Calculated properties

Crystal, Space group, Case, Functional, ΔV/V [%]
TaSbO5, No. 107, under an applied pressure of 10 GPa, GGA-PBE, -7.929
Li2NF, P-6m2, at 5 GPa, GGA-PBEsol, -6.599
ZrTaCu2, P4mm, at 6 GPa, GGA-PBEsol, -3.342
Sr3Hf2SnO9, No. 123, under an applied pressure of 5 GPa, r²SCAN, -2.651
Co2IrPd2Si5, No. 99, under an applied pressure of 9 GPa, GGA-PBEsol, -3.814
MgZn3O4, P3m1, at 6 GPa, GGA-PBEsol, -3.887
BaPbV2Se6, No. 187, under an applied pressure of 2 GPa, GGA-PBE, -4.180
2H-aluminum monophosphide, -, under an applied pressure of 4 GPa, GGA-PBEsol, -4.134